First-principles data

## B2Al2AsPSb2 (space group R3m)
MACE-MPA-0 (machine-learned potential) results
remark: doubtful: the cell and its end members may not have kept one structure
E_mix (ref. BAlAsSb and BAlPSb, both R3m): 0.978 meV per atom